C14H15N3OS (space group P21) by r2SCAN+rVV10 -> nearest-neighbour C–H distance 1.08 Å, nearest-neighbour C–O distance 1.24 Å, nearest-neighbour C–N distance 1.34 Å, shortest C–C bond length 1.37 Å, nearest-neighbour C–S distance 1.71 Å
rhombohedral TiH2S (space group R3m) by r²SCAN -> nearest-neighbour Ti–H distance 1.89 Å, shortest H–H bond length 1.90 Å, nearest-neighbour H–S distance 2.36 Å
monoclinic CaMoO3 (space group C2/c) by r2SCAN+U -> nearest-neighbour Mo–O distance 1.91 Å, nearest-neighbour Ca–O distance 2.29 Å
trigonal Tl2NpBr6 (space group P-31m) by r2SCAN+rVV10 -> nearest-neighbour Np–Br distance 2.77 Å, nearest-neighbour Tl–Br distance 3.28 Å
monoclinic Ca2ZrTiAs4 (space group P2/m) by r²SCAN -> nearest-neighbour Ti–As distance 2.66 Å, nearest-neighbour Zr–As distance 2.73 Å, nearest-neighbour Ca–As distance 2.91 Å
monoclinic CsZnSnBr5 (space group C2/c) by r2SCAN+rVV10 -> nearest-neighbour Zn–Br distance 2.41 Å, nearest-neighbour Sn–Br distance 2.83 Å, nearest-neighbour Cs–Br distance 3.47 Å
monoclinic CaHf3Zr2N6 (space group C2/m) by r²SCAN -> nearest-neighbour Hf–N distance 2.21 Å, nearest-neighbour Zr–N distance 2.32 Å, nearest-neighbour Ca–N distance 2.39 Å
CuPtSnS4 (space group Imma) by r²SCAN -> nearest-neighbour Cu–S distance 2.29 Å, nearest-neighbour Pt–S distance 2.41 Å, nearest-neighbour Sn–S distance 2.54 Å
trigonal CsGeVCl6 (space group P312) by r2SCAN+U+rVV10 -> nearest-neighbour V–Cl distance 2.40 Å, nearest-neighbour Ge–Cl distance 2.63 Å, nearest-neighbour Cs–Cl distance 3.42 Å
tetragonal Rb2KCu2Cl7 (space group I4/mmm) by r2SCAN+rVV10 -> nearest-neighbour Cu–Cl distance 2.38 Å, nearest-neighbour Rb–Cl distance 3.26 Å, nearest-neighbour K–Cl distance 3.32 Å
monoclinic Ti8PtSn2 (space group C2/m) by r²SCAN -> nearest-neighbour Ti–Pt distance 2.53 Å, shortest Ti–Ti bond length 2.68 Å, nearest-neighbour Ti–Sn distance 2.85 Å
rhombohedral V3Mo3Si2 (space group R32) by r²SCAN -> nearest-neighbour V–Mo distance 2.39 Å, nearest-neighbour V–Si distance 2.63 Å
monoclinic NH4Ho(SO4)2·H2O (space group P21/c) by r²SCAN -> nearest-neighbour H–O distance 0.97 Å, nearest-neighbour N–H distance 1.02 Å, nearest-neighbour S–O distance 1.46 Å, nearest-neighbour Ho–O distance 2.27 Å
Pb2ZnFeO6 (space group R3) by r2SCAN+U -> nearest-neighbour Fe–O distance 1.96 Å, nearest-neighbour Zn–O distance 2.04 Å, nearest-neighbour Pb–O distance 2.16 Å
rhombohedral Cs2Pa3ReO12 (space group R-3m) by r²SCAN -> nearest-neighbour Re–O distance 1.87 Å, nearest-neighbour Pa–O distance 2.14 Å, nearest-neighbour Cs–O distance 3.37 Å
CaZrCu2 (space group P4/mmm) by r²SCAN -> nearest-neighbour Zr–Cu distance 2.75 Å, nearest-neighbour Ca–Cu distance 3.15 Å
monoclinic Hf2Rh2BiAs (space group Pm) by r²SCAN -> nearest-neighbour Hf–Rh distance 2.56 Å, nearest-neighbour Rh–As distance 2.60 Å, nearest-neighbour Rh–Bi distance 2.70 Å
tetragonal K3Ag2Cl6 (space group I4/mmm) by r2SCAN+rVV10 -> nearest-neighbour Ag–Cl distance 2.50 Å, nearest-neighbour K–Cl distance 3.03 Å
tetragonal MgZrAg (space group P4/nmm) by r²SCAN -> nearest-neighbour Mg–Ag distance 2.83 Å, nearest-neighbour Zr–Ag distance 3.01 Å
ScHfZrIn (space group P4/nmm) by r²SCAN -> shortest Hf–Hf bond length 3.09 Å, shortest Sc–Sc bond length 3.09 Å, nearest-neighbour Zr–In distance 3.09 Å
orthorhombic LaYGaAl (space group Amm2) by r²SCAN -> nearest-neighbour Ga–Al distance 2.62 Å, nearest-neighbour Y–Al distance 3.17 Å, nearest-neighbour La–Ga distance 3.20 Å
rhombohedral Sr2MgRuO6 (space group R-3) by r²SCAN -> nearest-neighbour Ru–O distance 1.91 Å, nearest-neighbour Mg–O distance 2.03 Å, nearest-neighbour Sr–O distance 2.61 Å
tetragonal Ag3Zn (space group P4/mmm) by r²SCAN -> nearest-neighbour Ag–Zn distance 2.74 Å, shortest Ag–Ag bond length 2.91 Å
Zr4GeC2Sb (space group P-6m2) by r²SCAN -> nearest-neighbour Zr–C distance 2.33 Å, nearest-neighbour Zr–Ge distance 2.89 Å, nearest-neighbour Zr–Sb distance 3.02 Å
tetragonal MgNiN (space group P4/mmm) by r²SCAN -> nearest-neighbour Ni–N distance 1.78 Å, nearest-neighbour Mg–N distance 2.20 Å
monoclinic C2H6MnO6 (space group P21/c) by r2SCAN+U+rVV10 -> nearest-neighbour H–O distance 0.98 Å, nearest-neighbour H–C distance 1.10 Å, nearest-neighbour C–O distance 1.26 Å, nearest-neighbour Mn–O distance 2.15 Å
monoclinic Ti2Nb (space group P21/m) by r²SCAN -> shortest Ti–Ti bond length 2.72 Å, nearest-neighbour Ti–Nb distance 2.74 Å, shortest Nb–Nb bond length 2.79 Å
ZrFe6Ga6 (space group Immm) by r²SCAN -> shortest Fe–Fe bond length 2.48 Å, nearest-neighbour Fe–Ga distance 2.53 Å, nearest-neighbour Zr–Ga distance 2.80 Å
orthorhombic KYMnSe3 (space group Cmcm) by r2SCAN+rVV10 -> nearest-neighbour Mn–Se distance 2.47 Å, nearest-neighbour Y–Se distance 2.87 Å, nearest-neighbour K–Se distance 3.31 Å
monoclinic BaP2S6 (space group C2/c) by r2SCAN+rVV10 -> nearest-neighbour P–S distance 1.95 Å, nearest-neighbour Ba–S distance 3.21 Å
orthorhombic CuNi2SeS2 (space group Cmc21) by r²SCAN -> nearest-neighbour Ni–S distance 2.19 Å, nearest-neighbour Cu–S distance 2.25 Å, nearest-neighbour Ni–Se distance 2.33 Å
Eu2AuGe3 (space group Fmmm) by r²SCAN -> shortest Ge–Ge bond length 2.45 Å, nearest-neighbour Au–Ge distance 2.50 Å, nearest-neighbour Eu–Ge distance 3.28 Å, nearest-neighbour Eu–Au distance 3.33 Å